First-principles data

At the r²SCAN level, Ge2 In1 Li1 Yb2 (Pnma) shows a DOS at E_F of 0.16 per eV per atom. According to r²SCAN, MgIr5 (R32) has an imaginary part of the interband dielectric function at 0.5 eV of 153, an imaginary part of the interband dielectric function at 0.75 eV of 100, an imaginary part of the interband dielectric function at 1 eV of 65, an imaginary part of the interband dielectric function at 1.25 eV of 50, an imaginary part of the interband dielectric function at 1.5 eV of 48 and an imaginary part of the interband dielectric function at 2 eV of 34. At the r²SCAN level, BaRuVO6 (P312) shows an effective mass of electrons of 2.80 mₑ. According to r2SCAN+rVV10, C12H17Cl2N2O3Re (P1) has an effective mass of electrons of 14.00 mₑ.